DFT results

rev-vdW-DF2 run on WReS2Se2 in No. 187 finished: a-axis length = 3.293 angstrom, length of lattice vector c = 12.44 angstrom, crystallographic density D_x = 8.416 g cm⁻³, mean distance to the closest neighbouring atom = 2.471 angstrom
r2SCAN meta-GGA run on ordered In0.75Al0.25N in No. 6, +2% [100] uniaxial strain finished: a-axis length = 5.668 angstrom, unit cell dimension b = 3.402 angstrom, length of lattice vector c = 5.942 angstrom, crystallographic density D_x = 6.194 g cm⁻³, mean distance to the closest neighbouring atom = 2.029 angstrom, minimum first-shell distance around In = 2.121 angstrom
DFT (PBEsol) run on ZrNbTa2Si4 in Pmmm, at 3 GPa finished: a-axis length = 3.592 angstrom, unit cell dimension b = 4.623 angstrom, length of lattice vector c = 7.533 angstrom, crystallographic density D_x = 8.739 g cm⁻³, mean distance to the closest neighbouring atom = 2.592 angstrom, minimum first-shell distance around Si = 2.570 angstrom
DFT-LDA run on WMo in Cmm2 finished: a-axis length = 3.118 angstrom, unit cell dimension b = 4.406 angstrom, length of lattice vector c = 17.68 angstrom, crystallographic density D_x = 15.30 g cm⁻³, mean distance to the closest neighbouring atom = 2.697 angstrom, minimum distance from W to any other atom = 2.699 angstrom
DFT (PBEsol) run on ordered Zr0.25Ti0.75O2 in No. 8, biaxially strained by +1% in the (010) plane finished: a-axis length = 10.66 angstrom, unit cell dimension b = 3.805 angstrom, length of lattice vector c = 7.726 angstrom, crystallographic density D_x = 4.117 g cm⁻³, mean distance to the closest neighbouring atom = 1.929 angstrom, minimum first-shell distance around Ti = 1.882 angstrom
DFT (PBE) run on ordered Ge1.5Si1.5N4 in No. 174, biaxially strained by +0.8% in the (11-20) plane finished: a-axis length = 7.952 angstrom, length of lattice vector c = 3.050 angstrom, crystallographic density D_x = 4.148 g cm⁻³, mean distance to the closest neighbouring atom = 1.787 angstrom, minimum first-shell distance around Ge = 1.851 angstrom, largest Ge–ligand distance in the first coordination shell = 1.884 angstrom
PBE+D3(BJ) run on ordered W0.5Mo0.5S1.5Se0.5 in No. 156 finished: a-axis length = 3.183 angstrom, length of lattice vector c = 12.26 angstrom, crystallographic density D_x = 7.022 g cm⁻³, mean distance to the closest neighbouring atom = 2.426 angstrom, minimum first-shell distance around W = 2.406 angstrom, largest W–ligand distance in the first coordination shell = 2.525 angstrom
r2SCAN meta-GGA run on In3P2As in No. 25 finished: a-axis length = 4.224 angstrom, unit cell dimension b = 12.68 angstrom, length of lattice vector c = 5.965 angstrom, crystallographic density D_x = 5.004 g cm⁻³, mean distance to the closest neighbouring atom = 2.573 angstrom